{"compound": "MnBr₂", "space_group": "P-3m1", "method": "BLYP", "remark": "it relaxed far from the starting structure", "unit cell dimension a [Å]": 3.979, "c [Å]": 11.332, "experiment": "a = 3.868 Å (CdI2 type)"}